{"formula": "V3Re3FeSi", "sg": "R3m", "xc": "r2SCAN", "calculated band gap [eV]": 0.00}
{"formula": "Rb2CuGaBr6", "sg": "I4/m", "xc": "HSE06", "calculated band gap [eV]": 0.54}